At the ωB97X-D3(BJ) level, the product complex of the gas-phase ligand exchange Rh(acac)(cod) + SiH(CH3)3 → RhH(cod) + Si(CH3)3(OC(CH3)(CHC(CH3)(O))) (singlet; acac: acetylacetonate, cod: 1,5-cyclooctadiene) shows a Si-O bond distance (bond that forms during the reaction) of 1.67 angstrom and a bond order (Mayer) of the Si–O bond formed on going from reactants to products of 1.01.

At the B3LYP-D4/C-PCM level, the first intermediate in the aqueous cleavage of the Si-O bond of Si(OSiH3)2(O⁻)-OSiH3 (a cluster model of SiO2 in an alkali) by water (helped by H3PO4) (3 further explicit waters, etchant at 1 mol/L, associative path; at this point: adduct) shows a distance between the central Si and the leaving O of 1.676 angstrom.

At the B3LYP-D4/C-PCM level, the first intermediate in the aqueous cleavage of the Si-O bond of Si(NH2)3-OSiH3 (a cluster model of silicon oxynitride) by F⁻ with NH4⁺ (3 further explicit waters, etchant at 1 mol/L, its parts already together, associative path; at this point: adduct) shows a distance between the central Si and the leaving O of 1.759 angstrom.

According to B3LYP-D4/C-PCM, the first transition state in the aqueous cleavage of the Si-O bond of SiF3-OGa(OH)2(H2O) (a cluster model of a silicate of Ga) by acid hydrolysis with H3O⁺ (3 further explicit waters, etchant at 1 mol/L, associative path; at this point: Si-O forms) has a distance between the central Si and the leaving O of 1.572 angstrom, an imaginary-mode frequency νi (magnitude) of 52 1/cm, an internuclear distance of the nascent Si–O bond of 2.526 angstrom and an angle of the bond being formed to the leaving-group bond of 82 degrees.